According to PBEsol+SOC, Co3Ag2Al [C2/m] has a calculated band gap of 0.00 eV.
At the DD-PBE0 level, MgLa2SiO6 [I4/m] shows a calculated widest gap near the Fermi level of 5.290 eV and a calculated gap between filled and empty levels of 5.290 eV.
At the HISS level, LaIrGe2 [Cmcm, No. 63] shows a density of states within about 0.2 eV of the Fermi level of 0.387 states/eV per atom.
At the AM05 level, a S substitutional on Se (site 4 of 4) in Pb7Se4Te3 [Cm, No. 8] (1-in-12 replacement) shows a calculated widest gap near the Fermi level of 0.402 eV and a calculated gap between filled and empty levels of 0.402 eV.
According to AM05, V4N5 [I4/m, No. 87] (remark: doubtful: it includes the strain energy of another functional's geometry) has a formation energy of -1.28 eV per atom.
According to r²SCAN, ScPbIO6 (11-20) [P312, No. 149] (5.4 Å thick layer) has a mean distance to the nearest neighbour of 1.872 Å, a distance between the film's outermost nuclei of 5.158 Å and a shortest distance between two atoms of 1.773 Å.
At the r2SCAN+SOC level, a neutral Ti-on-W antisite defect (site 1 of 2) in TiWN2 [P3m1, No. 156] (32-atom supercell, elemental reference states) shows a formation energy of -2.53 eV.
According to optPBE-vdW, Mn3Ge (311) [Pm-3m, No. 221] (5.4 Å thick layer) (remark: doubtful) has a density of states within about 0.2 eV of the Fermi level of 1.052 states/eV per atom, a spin polarisation near the Fermi level of 10.46 % and a largest spin moment on one atom of 3.156 μB.